Crystal; System; Method; Remark; Result
clean Pt(111); "Cl atom (in AlCl2; bonded to Al) of the adsorbed product of the step AlCl3 → AlCl2* + Cl*, coverage 0.94 × 10¹⁴ cm⁻²"; PBEsol ΔSCF on r2SCAN+rVV10 geometries; "not checked against measurements; the program warned about the relaxation's electronic state; the product may have lower forms"; core-level Cl 2p3/2 binding-energy shift (relative to Cl bonded to Al in gaseous AlCl3, after adding the adsorbate-free surface's work function) -2.40 eV
clean (110) surface of GaAs; "Cl atom (in Cl2HSi; bonded to Si; one of 2 alike) of reacted SiHCl3 (split into Cl2HSi (on As) and Cl (on Ga)), coverage 0.74 × 10¹⁴ cm⁻²"; PBEsol ΔSCF on r2SCAN+rVV10 geometries; "not checked against measurements; other products may be lower"; core-level Cl 2p3/2 binding-energy shift (relative to Cl bonded to Si in gaseous SiHCl3) -1.78 eV
clean W(110); Cl atom (bonded to 3 W of the surface) of reacted SiH3Cl (split into SiH3 (on W) and Cl (on W)), coverage 0.88 × 10¹⁴ cm⁻²; PBEsol ΔSCF on r2SCAN+rVV10 geometries; "not checked against measurements; other products may be lower"; core-level Cl 2p3/2 binding-energy shift (relative to Cl bonded to Si in gaseous SiH3Cl, after adding the adsorbate-free surface's work function) -1.67 eV
bare In0.5Ga0.5As(110); "Cl atom (bonded to Hf; one of 2 alike) of intact adsorbed HfCl4, coverage 0.69 per nm²"; PBEsol ΔSCF on r2SCAN+rVV10 geometries; "not checked against measurements; the alloy is an ordered stand-in"; core-level Cl 2p3/2 binding-energy shift (relative to Cl bonded to Hf in gaseous HfCl4) -2.56 eV
am-InGaZnO₄ with a surface OH concentration of 6.9 per nm²; "Cl atom (in AlCl; bonded to Al; accepting an H bond from O) of the adsorbed product of the step O-H* + O-AlCl2* → (O)2AlCl* + HCl (earlier: AlCl3 monomer binds at O-H and loses Cl as HCl), coverage 0.86 × 10¹⁴ cm⁻²"; HSE06 ΔSCF on r2SCAN+rVV10 geometries; "not checked against measurements; one small patch, and a learned potential made the glass; the surface is metastable, as it has a lower form; the product may have lower forms"; core-level Cl 2p3/2 binding-energy shift (relative to Cl bonded to Al in gaseous AlCl3) -3.07 eV
hydroxylated (001) surface of anatase TiO₂ with 4.7 terminal OH groups per nm²; "Cl atom (bonded to Mo; accepting an H bond from O; one of 4 alike) of intact adsorbed MoOCl4, coverage 0.78 × 10¹⁴ cm⁻²"; r2SCAN ΔSCF on r2SCAN+rVV10 geometries; "not checked against measurements; the real surface's full reconstruction is left out"; "core-level Cl 2p3/2 binding-energy shift (relative to Cl bonded to Mo in gaseous MoOCl4) -1.39 eV; initial-state part of the Cl 2p3/2 shift (relative to Cl bonded to Mo in gaseous MoOCl4) -0.29 eV; final-state (screening) part of the Cl 2p3/2 shift (relative to Cl bonded to Mo in gaseous MoOCl4) -1.10 eV"
O-covered Ir(111) (0.25 ML, fcc sites, 2×2); "Cl atom (in Cl4Ta; bonded to Ta, and to Ir of the surface; Cl-Ta 2.79 Å, Cl-surface Ir 2.37 Å) of reacted TaCl5 (split into Cl4Ta (on Ir and O) and Cl (on Ir)), coverage 0.98 × 10¹⁴ cm⁻²"; PBEsol ΔSCF on r2SCAN+rVV10 geometries; "not checked against measurements; other products may be lower"; core-level Cl 2p3/2 binding-energy shift (relative to Cl bonded to Ta in gaseous TaCl5, a mean over 5 such atoms, after adding the adsorbate-free surface's work function) -2.50 eV
clean Co(0001); "Cl atom (in Cl3Si; bonded to Si, and to Co of the surface; one of 2 alike) of the adsorbed product of the step SiCl4 → SiCl3* + Cl*, coverage 1.19 × 10¹⁴ cm⁻²"; r2SCAN ΔSCF on r2SCAN+rVV10 geometries; "not checked against measurements; the product may have lower forms"; "core-level Cl 2p3/2 binding-energy shift (relative to Cl bonded to Si in gaseous SiCl4, after adding the adsorbate-free surface's work function) -2.77 eV; initial-state part of the Cl 2p3/2 shift (relative to Cl bonded to Si in gaseous SiCl4, after adding the adsorbate-free surface's work function) 0.10 eV; final-state (screening) part of the Cl 2p3/2 shift (relative to Cl bonded to Si in gaseous SiCl4, after adding the adsorbate-free surface's work function) -2.87 eV"